DFT results

cadmium tin selenide CdSnSe2 (P4mm) / rev-vdW-DF2 / lattice constant a 5.252 Å / lattice constant c 3.942 Å / density 5.943 g/cm³ / mean distance to the nearest neighbour 2.771 Å
chromium manganese arsenide CrMn2As3 (Pm) / PBE / lattice constant a 5.565 Å / lattice constant b 3.446 Å / lattice constant c 18.27 Å / β of the conventional cell 90.10 °
cadmium chloride CdCl2, 2D sheet / PBEsol / lattice constant a 3.809 Å / mean distance to the nearest neighbour 2.624 Å / height between the outermost atoms 2.863 Å
VSnSe4 (P-3m1), +1.5% biaxial strain in the (0001) plane / PBE+D3(BJ) / lattice constant a 3.703 Å / lattice constant c 11.44 Å / density 5.932 g/cm³ / mean distance to the nearest neighbour 2.624 Å / shortest distance from V to its first shell of neighbours 2.555 Å / longest distance from V to its first shell of neighbours 2.555 Å
high-temperature hexagonal CsCuCl3 / PBE / lattice constant a 7.335 Å / lattice constant c 6.047 Å / density 3.569 g/cm³ / mean distance to the nearest neighbour 2.704 Å [experiment: a = 7.229, c = 6.149 Å (α, single crystal, 470 K, X-ray diffraction)]
NiTe2V2O10 (P-1) / PBE+U / lattice constant a 4.872 Å / lattice constant b 6.425 Å / lattice constant c 6.596 Å
LiGaAsCl (I212121), at 1.5 GPa / PBE / lattice constant a 5.862 Å / lattice constant b 5.953 Å / lattice constant c 10.27 Å / density 3.466 g/cm³ / mean distance to the nearest neighbour 2.383 Å / shortest distance from As to its first shell of neighbours 2.366 Å
Pt2GeSi (P21/m) / PBEsol / lattice constant a 5.650 Å / lattice constant b 3.637 Å / lattice constant c 6.035 Å / density 13.14 g/cm³ / mean distance to the nearest neighbour 2.439 Å / β of the conventional cell 90.30 °